hybrid DFT (HSE06) run on FeInO2F2 (space group #109) finished: theoretical VBM–CBM gap = 3.6 eV
HSE06 with spin-orbit coupling run on Hg3(BH4)2Te2 (space group P1) finished: theoretical VBM–CBM gap = 3.1 eV
GW (G0W0@r2SCAN) run on LiB3O5 (space group P21) finished: theoretical VBM–CBM gap = 11.7 eV; vs measured: LiB3O5 (Pna21): optical gap = 8.0 eV (single crystal, absorption edge at 155 nm)
DFT (r2SCAN) run on RbAgSnBi2 (space group #12) finished: theoretical VBM–CBM gap = 0.0 eV
DFT (r2SCAN) run on CaAlSn5 (space group #12) finished: theoretical VBM–CBM gap = 0.0 eV
DFT (r2SCAN) run on Nb4Ge3 (space group #23) finished: theoretical VBM–CBM gap = 0.0 eV
hybrid DFT (HSE06) run on Li3Nb3Mo4B20 (space group P2/m) finished: theoretical VBM–CBM gap = 0.0 eV
DFT (r2SCAN) run on CrTaO4F3 (space group #9) finished: theoretical VBM–CBM gap = 2.9 eV
hybrid DFT (HSE06) run on Mg3(BO3)(OH)3 (space group #187) finished: theoretical VBM–CBM gap = 4.5 eV
HSEsol run on KNa2Sb (space group #59) finished: theoretical VBM–CBM gap = 0.9 eV; vs measured: KNa2Sb (cubic, Fm-3m): band gap = 1.0 eV (p-type photocathode)
hybrid DFT (HSE06) run on Mg2Ti3O8 (space group P63mc) finished: theoretical VBM–CBM gap = 4.4 eV
DFT (r2SCAN) run on KAl2SbO6 (space group #33) finished: theoretical VBM–CBM gap = 3.4 eV
hybrid DFT (HSE06) run on Cu4I3Br (space group #6) finished: theoretical VBM–CBM gap = 2.8 eV
DFT (r2SCAN) run on Mn2AlGe2 (space group #12), spin-unpolarized finished: theoretical VBM–CBM gap = 0.0 eV
DFT (r2SCAN) run on Sr3Au2O4 (space group P4/nmm) finished: theoretical VBM–CBM gap = 1.1 eV
hybrid DFT (HSE06) run on KPtTl (space group F-43m) finished: theoretical VBM–CBM gap = 0.0 eV
GW (G0W0@HSE06) run on B3NO6 (space group #1), start: HSE06 finished: theoretical VBM–CBM gap = 5.8 eV
r2SCAN+rVV10 run on BiAl3Te6 (space group #2) finished: theoretical VBM–CBM gap = 1.3 eV
DFT (r2SCAN) run on HfNbNi2 (space group #129) finished: theoretical VBM–CBM gap = 0.0 eV
hybrid DFT (HSE06) run on InAlAs2 (space group Pna21) finished: theoretical VBM–CBM gap = 1.6 eV
DFT (r2SCAN) run on La2TiN3 (space group Immm) finished: theoretical VBM–CBM gap = 0.4 eV
hybrid DFT (HSE06) run on La2GaP (space group #63) finished: theoretical VBM–CBM gap = 0.0 eV
hybrid DFT (HSE06) run on LiZn2ScS4 (space group P-3m1) finished: theoretical VBM–CBM gap = 2.7 eV
r2SCAN+rVV10 run on MnZrSe3 (space group #161) finished: theoretical VBM–CBM gap = 1.0 eV
hybrid DFT (HSE06) run on Ba2AlSi2O7Cl (space group #100) finished: theoretical VBM–CBM gap = 6.5 eV
r2SCAN+rVV10 run on Ga(C2N3)(CN2) (space group #62) finished: theoretical VBM–CBM gap = 3.9 eV
r2SCAN+rVV10 run on Bi2Ni2S5 (space group #147) finished: theoretical VBM–CBM gap = 0.2 eV
DFT (r2SCAN) run on Sc3GaO4 (space group R-3) finished: theoretical VBM–CBM gap = 0.0 eV
DFT (r2SCAN) run on LiZr6TiB16 (space group #191) finished: theoretical VBM–CBM gap = 0.0 eV
r2SCAN+rVV10 run on HgCdSe2 (space group Pna21) finished: theoretical VBM–CBM gap = 0.2 eV
DFT (r2SCAN) run on SrAuSnF7 (space group #2) finished: theoretical VBM–CBM gap = 1.9 eV
hybrid DFT (HSE06) run on La2CuFeO6 (space group #14) finished: theoretical VBM–CBM gap = 1.5 eV